Calculated properties

At the DFT (PBE) level, Al substituting for Si in Si4GeC3 (space group P-43m) (25% Al) shows an a-axis lattice constant of 4.720 Å, an average distance from the dopant site to its 4 nearest neighbors of 2.143 Å and a lattice volume change on a per-atom basis of 2.069 %. At the DFT-LDA level, a two-dimensional structure of monoclinic Zr₂SnPtS₈ (space group C2/m) (number of layers: 2) (remark: doubtful) shows a CBM effective mass of 0.61 m₀. At the DFT (PBE) level, a (100) slab of monoclinic MgCu₂SnSe₄ (space group C2/m) (thickness t = 6.3 Å) shows a near-Fermi-level density of states (DOS, window half-width ≈ 0.2 eV) of 0.451 states/eV per atom. At the rSCAN level, a (110) slab of CsCl-type LiAg (space group Pm3̄m) (thickness t = 9.0 Å) shows a near-Fermi-level density of states (DOS, window half-width ≈ 0.2 eV) of 0.307 states/eV per atom. According to DFT (r2SCAN), a (001) slab of rutile SnO₂ (space group P4₂/mnm) (thickness t = 6.4 Å) has a theoretical energy gap of 1.4 eV. Experiment gives bulk SnO2 (rutile, P42/mnm) a band gap of 3.7 eV. At the DFT (PBE) level, a (100) slab of monoclinic Co₂InSb (space group C2/m) (thickness t = 18.1 Å) shows a near-Fermi-level density of states (DOS, window half-width ≈ 0.2 eV) of 0.882 states/eV per atom. At the DFT (PBE) level, a (101̄1) slab of rhombohedral Au₄Cu (space group R3̄m) (thickness t = 7.6 Å) shows a theoretical energy gap of 0.0 eV. According to rVV10, a two-dimensional structure of 1T-CrTe₂ (space group P3̄m1) (number of layers: 4) has a net magnetization of 0.8 Bohr magnetons per atom. According to EAM (force field), orthorhombic Fe₄Cu₂PtNi (space group Amm2) has a GH of 41.54 GPa, a Hill Young's modulus EH of 113.3 GPa, a largest normal-mode wavenumber at the simulation cell's Brillouin-zone center of 277.1 1/cm, a mixing enthalpy with respect to P6̄m2 Fe₆PtNi and P6̄m2 Cu₆PtNi of 4.937 meV per atom, a Hill-averaged Poisson ratio of 0.364 and an aggregate compressional wave velocity VP of 4.254 km/s. According to WC, Co2FeAl (space group Fm-3m) (remark: doubtful: the average over energy may be far from the value at the Fermi level itself, and can even change the other way) has a spin polarization near EF of -4.94 %. At the DFT (r2SCAN) level, a (112̄0) slab of rhombohedral KO₃Br (space group R3m) (thickness t = 8.9 Å) shows an IP of 6.8 eV. At the mBJ level, a neutral P-on-Ta antisite in TaNb3P4 (space group C2) (32-atom cell) shows a theoretical HOMO-LUMO gap of 0.000 eV.